{"compound": "TiSiGe (001)", "space_group": "P2/c, no. 13", "system": "film thickness 4.2 Å", "method": "PBEsol", "work function [eV]": 3.86}
{"compound": "WMoO4", "system": "sheet", "method": "PBE", "ionization energy [eV]": 6.50}